DFT results

According to r2SCAN-L, a neutral N interstitial in Zr8C3N4 in C2/m (30-atom cell) has a density of states within about 0.4 eV of the Fermi level of 0.287 states/eV per atom.
At the r2SCAN+rVV10 level, a neutral Mg vacancy in MgY2ZrO6 in P21/c (40-atom cell) shows a theoretical widest gap near the Fermi level of 4.681 eV and a theoretical gap between filled and empty levels of 0.000 eV.
At the r2SCAN meta-GGA level, B substituting for C in Hf2TlC in P63/mmc (1 in 8) shows a lattice constant a of 3.338 Å, a lattice constant c of 14.79 Å, a mean distance from the doped site to its 6 nearest neighbours of 2.303 Å and a change in volume per atom of 0.936 %.
At the mBEEF level, the NiCuAl3(11-20) surface in R3m (d_slab = 4.2 Å) (remark: doubtful: it includes the strain energy of another functional's geometry) shows a surface energy of 1.5 J/m².
At the HSE12 level, a (11-20) film of LaY4Al2 (about 8 Å thick (on the ordered crystal's own axes)) shows a theoretical band gap of 0.0 eV.
According to PET-OMat-S (machine-learned potential), a neutral Ca-on-La antisite in CaLaSe2 in P4/mmm (32-atom cell, from the pure elements) has a formation energy of -0.1 eV.
According to HSE06 hybrid DFT, the RhCo(110) surface in I4_1/amd (d_slab = 7.7 Å) has a magnetic moment of 1.7 μB per atom.
According to r2SCAN+rVV10, the PtPd3Ni4(100) surface in I4/mmm (d_slab = 9.4 Å) has a magnetic moment of 0.7 μB per atom.
At the DFT (PBEsol) level, Sc5CuS8 in F-43m shows an electron effective mass of 0.57 electron masses.
According to DFT (PBEsol), a neutral Va_Nb center in NbPd6Cu in P4/mmm (32 atoms per supercell) has a density of states within about 0.4 eV of the Fermi level of 0.946 states/eV per atom.
At the r2SCAN+rVV10 level, Pt2Ni3B2 in C2/m shows a formation energy of -0.2 eV per atom.
According to r2SCAN meta-GGA, the Sr2O5I(001) surface in C2 (d_slab = 16.9 Å) has a surface energy of 0.5 J/m².
At the MVS level, the Hf4SiP(101) surface in P4/mcc (d_slab = 8.1 Å) shows a theoretical band gap of 0.0 eV.
At the DFT (PBEsol) level, BaCaCoN2 in C2/m shows a formation energy of -0.6 eV per atom.
At the HSE06 hybrid DFT level, an Ag_Zn center (site 3 of 3) in Ca2Zn4Ga3Si in P-4m2 (site fraction 1/12) shows a substitution energy of 0.2 eV.
At the HSE06 hybrid DFT level, a neutral Va_Ti center (site 1 of 2) in ZrTi2GeO8 in Cmm2 (vs. pure elements, 48 atoms/cell) (remark: doubtful: it includes the strain energy of another functional's geometry) shows a formation energy of 17.2 eV.
At the HSE06 hybrid DFT level, a Zn_Al center (site 1 of 4) in Al7PSb6 in I-4m2 (site fraction 1/14) (remark: doubtful) shows a net spin moment of the cell of 0.000 μB and a largest spin moment on one atom of 0.000 μB.
According to HSE06 hybrid DFT, the (100) surface of Sr2CoPtO6 in I4/m (7.9 Å film) (remark: doubtful: the run may have ended in a false, metastable or unconverged electronic or spin state) has a theoretical band gap of 0.0 eV.
According to PET-MAD-S 1.6 (machine-learned potential), Ag2HgGeSeTe3 in Cm (remark: without LO-TO splitting) has a highest zone-center phonon of 238 cm⁻¹.
At the r2SCAN+D3(BJ) level, a neutral As-on-P antisite (site 6 of 6) in Ga7P6As in Cm (28-atom cell) shows a theoretical widest gap near the Fermi level of 1.758 eV and a theoretical gap between filled and empty levels of 1.758 eV.
At the HSE06 hybrid DFT level, the Sc6Sn2N(111) surface in Fm-3m (d_slab = 10.3 Å) shows a theoretical band gap of 0.0 eV.
According to DFT (PBEsol), a neutral Va_Cu center in Cu6BiO8 in Fm-3m (vs. pure elements, 30 atoms/cell) has a formation energy of 1.2 eV.
According to r2SCAN meta-GGA, Co3CuNi in Cm has a density of 9.136 g/cm³, a mean distance to the nearest neighbour of 2.439 Å, a lattice constant a of 7.775 Å, a lattice constant b of 3.553 Å, a lattice constant c of 5.503 Å and a β of the conventional cell of 134.3 °.
At the r2SCAN+SOC level, ordered YAs0.2Sb0.8 in I4/mmm shows a density of states within about 0.2 eV of the Fermi level of 0.103 states/eV per atom.